Computed values

Q: What does r²SCAN give for NiAuIn4 (P4/mmm)?
A: The formation energy is -0.25 eV per atom.

Q: What does HSE06 give for HgLi<sub>2</sub>SiTe<sub>4</sub> (I-42m)?
A: The formation energy is -0.56 eV per atom.

Q: What does r²SCAN give for CaCd<sub>2</sub>Pd (Pnma)?
A: The formation energy is -0.53 eV per atom.

Task: estimate the r2SCANh result for double perovskite Ca<sub>3</sub>O<sub>6</sub>W.
Answer: formation energy -3.05 eV per atom
Experiment gives it a formation enthalpy of -2933 kJ/mol (298 K).